DFT results

binary-encounter-Bethe (BEB) theory on Hartree-Fock orbitals with an ωB97M-V threshold predicts that gaseous Rh(C5Me5)(CO) (name: carbonyl(pentamethylcyclopentadienyl)rhodium) (remark: not checked against measurements; Hartree-Fock's electronic state may differ from DFT's; a ground state's spin is unsure) has a maximum total electron ionization cross section σ_max of 32.0 Å² and an incident electron energy at maximum ionization cross section of 77 eV.
binary-encounter-Bethe (BEB) theory on Hartree-Fock orbitals with an ωB97M-V threshold gives gaseous Mo(NtBu)2Br2 (name: dibromobis(tert-butylimido)molybdenum) (remark: not checked against measurements; Hartree-Fock's electronic state may differ from DFT's) a maximum total electron ionization cross section σ_max of 35.8 Å² and an incident electron energy at maximum ionization cross section of 74 eV.
binary-encounter-Bethe (BEB) theory on Hartree-Fock orbitals with an ωB97M-V threshold predicts that gaseous Ta(CF3)Cl4 (name: tetrachloro(trifluoromethyl)tantalum) (remark: not checked against measurements; Hartree-Fock's electronic state may differ from DFT's) has a maximum total electron ionization cross section σ_max of 18.5 Å² and an incident electron energy at maximum ionization cross section of 86 eV.
binary-encounter-Bethe (BEB) theory on Hartree-Fock orbitals with an ωB97M-V threshold predicts that gaseous CrH2 (name: chromium dihydride) (remark: not checked against measurements; its ionization threshold is unsure; Hartree-Fock's electronic state may differ from DFT's) has a maximum total electron ionization cross section σ_max of 5.32 Å² and an incident electron energy at maximum ionization cross section of 60 eV.